First-principles data

With transition-state theory on rev-vdW-DF2//r²SCAN+rVV10, we obtain for the reaction [C2H5S]* + Ru(EtCp)2 → EtCp* + [C2H5S]Ru(EtCp) (Ru(EtCp)2 = bis(ethylcyclopentadienyl)ruthenium) at a full inhibitor layer of ethanethiol (bound by EtSH → C2H5S* + ½ H2; 6.3 per nm²) on bare (0001) face of ruthenium (1.57 nm² cell, gas at 10 Pa) (remark: not checked against measurements; a structure isn't fully relaxed; an inhibitor lifts off the surface, over an unknown barrier; from a constrained structure, not a true saddle; with estimated vibrations) a log10 of the rate constant of the reaction from the adsorbed state in s⁻¹ (250 °C) of -41.7.

With transition-state theory on rev-vdW-DF2//r²SCAN+rVV10, we obtain for the reaction O-[C4H12NSi]* + Ti(NMe2)4 → O-Ti(NMe2)3* + [C4H12NSi]NMe2 (Ti(NMe2)4 = tetrakis(dimethylamido)titanium) at a full inhibitor layer of bis(dimethylamino)dimethylsilane (bound by SiMe2(NMe2)2 + H* → SiC4H12N* + C2H7N; 2.1 per nm²), less one molecule per cell, on amorphous SiO2 surface with an OH density of 4.1 nm⁻² (1.45 nm² cell, gas at 10 Pa) (remark: not checked against measurements; a higher saddle may lie on the way; an unconfirmed saddle; one patch of a glass that a learned potential made; the reference layer relaxed to a lower form; the slab has a lower form; with estimated vibrations) a log10 of the rate constant of the reaction from the adsorbed state in s⁻¹ (250 °C) of -2.9.

With transition-state theory on optB88-vdW//r²SCAN+rVV10, we obtain for the reaction Ru(C6H6)(chd) → Ru(chd)* + C6H6* (Ru(C6H6)(chd) = (benzene)(1,3-cyclohexadiene)ruthenium) at a full inhibitor layer of acetic acid (bound by AcOH → C2H3O2* + ½ H2; 5.6 per nm²) on TiN(100) (clean surface) (1.78 nm² cell, gas at 10 Pa) (remark: not checked against measurements; from a constrained structure, not a true saddle; with estimated vibrations) a log10 of the rate constant of the reaction from the adsorbed state in s⁻¹ (250 °C) of -45.3.

Calculations on the reaction N-H* + Ru(dmpd)2 → N-Ru(dmpd)* + Hdmpd (Ru(dmpd)2 = bis(2,4-dimethylpentadienyl)ruthenium) at a full inhibitor layer of acetylacetone (enol) (bound by Hacac + NH2* → C5H7O2* + NH3; 3.4 per nm²) on a-Si3N4 surface bearing 4.3 NH2 groups and 4.3 NH groups per nm² (1.16 nm² cell, gas at 10 Pa) with transition-state theory on ωB97M-V//r²SCAN+rVV10 (remark: not checked against measurements; from a constrained structure, not a true saddle; its edge-sharing tetrahedra may be unusually reactive; one patch of a glass that a learned potential made; the slab has a lower form; with estimated vibrations) yield a log10 of the rate constant of the reaction from the adsorbed state in s⁻¹ (250 °C) of -83.4.

Calculations on the reaction O-[C4H12NSi]* + Hf(MeCp)2Me2 → O-Hf(MeCp)2Me* + [C4H12NSi]Me (Hf(MeCp)2Me2 = dimethylbis(methylcyclopentadienyl)hafnium) at a full inhibitor layer of bis(dimethylamino)dimethylsilane (bound by SiMe2(NMe2)2 + H* → SiC4H12N* + C2H7N; 1.7 per nm²), less one molecule per cell, on amorphous HfO2 surface with an OH density of 6.7 nm⁻² (1.19 nm² cell, gas at 10 Pa) with transition-state theory on ωB97M-V//r²SCAN+rVV10 (remark: not checked against measurements; an unconfirmed saddle; one patch of a glass that a learned potential made; other bonds change too; with estimated vibrations) yield a log10 of the rate constant of the reaction from the adsorbed state in s⁻¹ (250 °C) of -16.5.

Calculations on the reaction [C2H3O2]* + MoF6 → F* + [C2H3O2]MoF5* at a full inhibitor layer of acetic acid (bound by AcOH + OH* → C2H3O2* + H2O; 5.4 per nm²), less one molecule per cell, on amorphous Al2O3 surface with an OH density of 7.2 nm⁻² (1.11 nm² cell, gas at 10 Pa) with transition-state theory on rev-vdW-DF2//r²SCAN+rVV10 (remark: not checked against measurements; from a constrained structure, not a true saddle; one patch of a glass that a learned potential made; the reference layer relaxed to a lower form; the slab has a lower form; with estimated vibrations) yield a log10 of the rate constant of the reaction from the adsorbed state in s⁻¹ (400 °C) of 4.1.

Calculations on the reaction Hf(NEtMe)4 → Hf(NEtMe)3* + NEtMe* (Hf(NEtMe)4 = tetrakis(ethylmethylamido)hafnium) at a full inhibitor layer of pyridine (bound by pyridine → C5H4N* + ½ H2; 4.7 per nm²) on bare (111) face of copper (1.48 nm² cell, gas at 10 Pa) with transition-state theory on optB88-vdW//r²SCAN+rVV10 (remark: not checked against measurements; a surface atom is drawn up, over an unknown barrier; from a constrained structure, not a true saddle; with estimated vibrations) yield a log10 of the rate constant of the reaction from the adsorbed state in s⁻¹ (250 °C) of -21.2.

With transition-state theory on optB88-vdW//r²SCAN+rVV10, we obtain for the reaction [C5H14NSi]* + SiH2(NEt2)2 → NEt2* + [C5H14NSi]SiH2(NEt2)* (SiH2(NEt2)2 = bis(diethylamino)silane) at a full inhibitor layer of (dimethylamino)trimethylsilane (bound by SiMe3(NMe2) → SiC5H14N* + ½ H2; 2.0 per nm²) on bare W(110) (1.48 nm² cell, gas at 10 Pa) (remark: not checked against measurements; from a constrained structure, not a true saddle; with estimated vibrations) a log10 of the rate constant of the reaction from the adsorbed state in s⁻¹ (250 °C) of -27.2.